Task: estimate the LDA result for NiAl<sub>5</sub> (No. 12) (+4.5% biaxial strain in the (001) plane).
Answer: mean density of states in a window of roughly ±0.2 eV centred on E<sub>F</sub> 0.423 states/eV per atom

Q: What does TPSS give for BaMg<sub>2</sub>Bi<sub>2</sub> (No. 164)?
A: The effective mass of electrons is 0.05 m_e.

Task: estimate the PBEsol result for SiO<sub>2</sub> (No. 40) (+2% biaxial strain in the (100) plane, other dimensions held).
Answer: static ε<sub>r</sub> 3.8
Experimentally, unstrained SiO2 (amorphous) has a static permittivity of 3.78 (298 K).

Task: estimate the SCAN result for CdInAlO4 (Imma) (+4.5% biaxial strain in the (001) plane).
Answer: theoretical VBM–CBM gap 1.56 eV

Task: estimate the PET-MAD-S 1.6+D3(BJ) (machine-learned potential) result for W4Se7Te (P3m1) (+3% biaxial strain in the (0001) plane).
Answer: atomic volume 22.4 Å3/atom

Task: estimate the PET-MAD-S 1.6 (machine-learned potential) result for Y<sub>2</sub>In<sub>3</sub>N<sub>5</sub> (No. 71).
Answer: formation energy -0.76 eV atom⁻¹

Q: What does PBE0@PBE give for a 2D sheet of HfPtS<sub>2</sub>Se<sub>2</sub> (+1.6% biaxial strain in its plane)?
A: The theoretical direct gap E<sub>g</sub>,dir is 2.492 eV.

Q: What does r2SCAN give for In2GaYN4 (Pm)?
A: The shortest Y nearest-neighbour distance is 2.214 Å and the d<sub>max</sub> from Y to its first coordination shell is 2.308 Å.